Calculated properties

Crystal, Theory, Remark, log10 of the thermal desorption rate constant k_des in s⁻¹ at 200 °C, log10 of the thermal desorption rate constant k_des in s⁻¹ at 300 °C, log10 of the thermal desorption rate constant k_des in s⁻¹ at 400 °C
AlH2(N(CH3)2) adsorbed on Al-terminated Ni2Al3(10-11), detailed balance with unit sticking on RPBE//rev-vdW-DF2, the same calculation in rev-vdW-DF2 missed its lab check on binding energies, -0.5, 2.7, 4.9
CH3OH adsorbed on Al/Cu-terminated η2-CuAl (001) (b < c < a axis convention), detailed balance with unit sticking on optB88-vdW//rev-vdW-DF2, the same calculation in rev-vdW-DF2 missed its lab check on binding energies, 5.9, 7.6, 8.8
SiH2I2* on Si/Ti-terminated Ti5Si3(0001), detailed balance with unit sticking on optB88-vdW//rev-vdW-DF2, "the same calculation in rev-vdW-DF2 missed its lab check on binding energies; the program warned about an electronic state; an adsorbate has partly split; some starts fell apart, so it may be short-lived", -15.5, -9.8, -5.9
CH3NH2/NiAl(100) (Al-terminated), detailed balance with unit sticking on optB88-vdW//rev-vdW-DF2, the same calculation in rev-vdW-DF2 missed its lab check on binding energies, 1.8, 4.3, 6.1